First-principles data

- reaction Rh(cyclo[CH2CH2CHCHCH2CHCHCH])(Cp)* → Rh(Cp)* + cyclo[CH2CH2CHCHCH2CHCHCH]* on Rh(100): rev-vdW-DF2 (remark: this method puts whole depositions too far uphill; an adsorbate's ring lies on the surface, and has nearly left its metal) reaction energy with each species adsorbed separately -0.51 eV
- splitting of surface-bound MoOI into surface-bound MoI and one oxygen adatom on the molybdenum/silicon-terminated (110) face of tetragonal MoSi2: optB88-vdW//rev-vdW-DF2 (remark: this method puts whole depositions too far uphill) reaction energy with each species adsorbed separately 0.75 eV
- dissociation of adsorbed SiFI2 into adsorbed SiI2 and F on the Si/Ti-terminated Ti5Si3(0001) surface: optB88-vdW//rev-vdW-DF2 (remark: not checked against measurements; the program warned about an electronic state) reaction energy with each species adsorbed separately -1.24 eV
- amorphous-phase GeSe, reaction Ge-Ge + H2 → Ge-H + H-Ge of one molecule with one Ge-Ge bond, mean over 3 typical bonds: r²SCAN on r²SCAN+rVV10 geometries (remark: the same calculation in r2SCAN+rVV10 missed its lab check on reaction energies; a learned potential made the glass; many such bonds gave no path; at some sites it includes a lasting rearrangement of the glass) reaction energy relative to the gas-phase molecule and the pristine glass (negative = exothermic) 0.72 eV
- Cu–CF3C(O)CC(CF3)O bond cleavage in Cu(CF3C(O)CC(CF3)O)*, giving Cu* and CF3C(O)CC(CF3)O*, on Al/Cu-terminated η2-CuAl(001) (axes b < c < a): optB88-vdW//rev-vdW-DF2 (remark: this method puts whole depositions too far uphill) reaction energy with each species adsorbed separately -0.24 eV
- decomposition of CO* into C* and O* over Ir(111) with a pre-existing adlayer of 3.9 CO/nm², 1.03 nm² cell: RPBE//rev-vdW-DF2 (remark: not checked against measurements) reaction energy with each species adsorbed separately 1.59 eV
- otherwise adsorbate-free Ge(001)-(2×1), reaction GeCl3* → GeCl2* + Cl* (decomposition of an adsorbed fragment; the group's Cl moves to a surface Ge atom that is two bonds from its site, and its Ge atom bonds to a surface Ge atom that is two bonds from its site) at the two atoms of one dimer (Ge-GeCl3 and Ge-Cl), 2.56 nm² cell: rev-vdW-DF2//r²SCAN+rVV10 (remark: not checked against measurements; a state with two lone dangling bonds may have a lower, spin-polarized form; other bonds change too) E_rxn 0.16 eV
- amorphous SiO2 with a surface OH density of 4.1 nm⁻², reaction O-H* + O-In(OH)2* → (O)2In(OH)* + H2O (condensation; following O-H* + InMe3 → O-InMe2* + CH4 and then O-InMe2* + H2O → O-InMe(OH)* + CH4 and then O-InMe(OH)* + H2O → O-In(OH)2* + CH4; the grafted In is bonded to one O and one OH of the surface), 1.45 nm² cell: rev-vdW-DF2//r²SCAN+rVV10 (remark: not checked against measurements; one patch of a glass that a learned potential made) E(separated products) − E(initial state) 0.94 eV, ΔE_r (to separated products, best site found) 0.86 eV, ΔE_rxn to the adsorbed products, prior to product desorption 0.06 eV, ΔE for desorption of the volatile product 0.88 eV